GaMg4SiSn2Sr4 in #6 was studied in HSE (remark: doubtful), where its mixing energy relative to Sr2Mg2SiSn and Sr2Mg2GaSn in the P21/m structure equals -0.544 meV atom⁻¹.